DFT results

formula  space group  system  theory  result
MnIr2Al4  Immm  -  r2SCAN meta-GGA  volume 14.8 Å³ per atom
La5Pb3Se  P63/mcm  -  r2SCAN meta-GGA  shear modulus 31 GPa; Young's modulus 78 GPa
Zn2FeO3  Cmc21  -  r2SCAN+U  net magnetic moment 0.00 μB per atom
Ce3PaSc2  I41/amd  NM calculation  r2SCAN meta-GGA  volume 25.6 Å³ per atom